Computed values

crystal, space group, system, theory, remark, result
melt-quenched amorphous InGaZnO4 (quench rate 3 K/ps), -, "In atom (bonded to 6 O; to 5 O without the defect; 2.86 Å from the defect) at interstitial H (charge -1; as a hydroxyl; nearest metals Zn at 2.5 Å, Ga at 2.7 Å, Ga at 2.8 Å, Zn at 2.8 Å and In at 2.9 Å)", LAK on r²SCAN geometries, "such values missed their lab check, which had only other elements; a learned potential made the glass; metals trap two of the electrons, and in HSE06 such forms are almost never as stable as charge +1", QCC C_Q for In-115 66 MHz
reaction Mo(PhEt)2* → Mo(PhEt)* + PhEt* on Mo(110) precovered with 4.6 H per nm², -, "1.75 nm² cell, PhEt: ethylbenzene", harmonic transition-state theory on optB88-vdW//rev-vdW-DF2, "the same calculation in rev-vdW-DF2 missed its lab check on clean surfaces' barriers; the path may rise further; only an estimate, as no saddle converged; may be too fast, as any rise to the separated fragments isn't counted", log10 k_f(200 °C) in s⁻¹ 0.6; log10 k_f(300 °C) in s⁻¹ 2.6; log10 k_f(400 °C) in s⁻¹ 3.9
bare GaAs(110), -, "C atom (in C6H18HfN3; bonded to 3 H and N; one of 6 alike) of the adsorbed product of the step Hf(NMe2)4 → Hf(NMe2)3* + NMe2*, coverage 0.74 per nm²", r²SCAN ΔSCF on r²SCAN+rVV10 geometries, not checked against measurements; the product may have lower forms, C 1s binding energy shift relative to C bonded to 3 H and one N in gas-phase TDMAH -0.33 eV; initial-state component of the C 1s XPS chemical shift with respect to C bonded to 3 H and N in gaseous tetrakis(dimethylamido)hafnium 1.38 eV; final-state relaxation part of the C 1s chemical shift relative to C bonded to 3 H and one N in an isolated Hf(NMe2)4 molecule -1.71 eV
CsCl-type NiAl(110) with one surface Ni vacancy per cell, -, 93 Å² surface cell, LAK + Boltzmann transport, the same calculation in r2SCAN missed its lab check on pure metals, "diffuse scattering fraction 1 - p (0 for specular scattering) 0.403; dρ/d(1/t) per surface in the thick-film limit, averaged over transport directions 5.61 μΩ cm nm; thickness-normalized surface resistivity contribution, Δρ·t per surface, thick film, [001] current direction 5.30 μΩ cm nm; thickness-normalized surface resistivity contribution, Δρ·t per surface, thick film, [1-10] current direction 5.91 μΩ cm nm; cross section for diffuse scattering per defect 16.4 Å²; added resistivity × thickness versus the clean surface, scaled to one defect per nm² 2.29 μΩ cm nm"
an adatom of Au on free-standing monolayer MoS2 (2H) under 2% biaxial compression, -, -, rev-vdW-DF2, such values missed their lab check, (+/0) charge transition level above the VBM 0.23 eV; (+/0) charge transition level below the CBM 1.58 eV; ε(+1/0) vs. vacuum -5.84 eV; (0/−) charge transition level above the VBM 1.54 eV; (0/−) charge transition level below the CBM 0.27 eV; ε(0/-1) vs. vacuum -4.52 eV
"O-deficient, Yb-doped monoclinic HfO2 (P21/c), 18.8% of cation sites holding Yb and 4.69% of O sites empty for charge neutrality", -, "stress-free, one quasi-random Hf26Yb6O61 cell", r2SCAN meta-GGA, not checked against measurements, smallest pseudocubic lattice constant 5.177 angstrom; b_pc (a_pc ≤ b_pc ≤ c_pc) 5.197 angstrom; longest cell edge in the pseudocubic setting 5.326 angstrom
amorphous In-Ga-Zn oxide (In:Ga:Zn = 2:2:1), -, "O atom (bonded to 3 In and 1 Ga; 2.90 Å from the defect) at interstitial H (charge -1; as H on metal; nearest metals In at 1.9 Å, In at 2.0 Å, Zn at 2.5 Å, Ga at 2.7 Å and Zn at 3.1 Å)", HSE06 on r²SCAN geometries, such values missed their lab check; a learned potential made the glass; usually not the lowest form at this charge; includes a lasting rearrangement of the glass, electric quadrupole coupling constant C_Q of the O-17 nucleus 1.68 MHz
CuAu-type InGaAs2, -, "V_{Ga} defect, an ordered alloy, in its lowest form at each charge", r2SCAN meta-GGA, not checked against measurements, "min eig(P_ij), elastic dipole tensor, q = -2, E_F − E_VBM = 0 (positive for expansion) -8.8 eV; middle eigenvalue of the elastic dipole tensor, charge state -2, E_F at the valence band maximum (positive for lattice expansion) -5.3 eV; most positive principal value of the elastic dipole tensor for charge state -2, Fermi level pinned at the VBM (positive for an expansive defect) -2.7 eV"
W(110) with 0.9 F per nm² on its terrace, -, "etch step *WOF + *F → WOF2(g) (the W is an adatom, and takes F from the terrace), 1.13 nm² cell", r²SCAN+rVV10, not checked against measurements; a structure isn't fully relaxed; its electronic state is in doubt; the open-shell product is less sure, ΔE to the separated products 5.42 eV; desorption energy of the product molecule 4.53 eV; product desorption energy from the most stable adsorption geometry found 5.05 eV
gaseous SnClI3, -, name: chlorotriiodotin, ωB97X-D3(BJ), -, Sn–Cl distance 2.300 angstrom; Sn(center)–I(ligand) distance 2.608 angstrom; angle subtended at Sn by Cl and I 108 °; I–Sn–I valence angle 111 °
gas-phase IrO2Br2 fragmenting into IrO2Br and atomic bromine, -, -, PBE0-D3(BJ)//ωB97X-D3(BJ), not checked against measurements, dissociation energy at 0 K 1.10 eV
cyclo[C(CHC)CHCHCHCH] adsorbed on Ir(111), -, -, rev-vdW-DF2, this method missed its lab check, formation energy w.r.t. CH4(g) + H2(g) 6.11 eV
"indium-doped Al0.83Sc0.17N, rocksalt phase, doping level 12.5% of cation sites", -, "stress-free, one quasi-random Al34Sc8In6N48 cell", HSE06 on r²SCAN+rVV10 geometries, the same calculation in r2SCAN+rVV10 missed its lab check, relative energy with respect to the wurtzite phase 310.8 meV per formula unit
F_i in a-Ga-Zn-O (Ga:Zn = 1:5), -, "at a site where it rests at charge -1 as a fluoride ion, with F bonded to Zn at 2.00 Å, Zn at 2.14 Å, Zn at 2.37 Å, Fermi level at the conduction band minimum, against ½F2", HISS, a learned potential made the glass; not checked against measurements; one site in one model, energy of formation for charge state -1 -3.84 eV
tetragonal intermetallic Al4Ca, I4/mmm, r2SCAN structure, DFT (PBEsol), -, average Fermi velocity 8.00 ×10⁵ m/s
gaseous Al(allyl)Me2, -, name: (allyl)dimethylaluminium, CCSD(T)//ωB97X-D3(BJ), not checked against measurements; the ion is at best metastable, adiabatic electron affinity (EA_a) -0.02 eV; vertical electron detachment energy of the anion 0.89 eV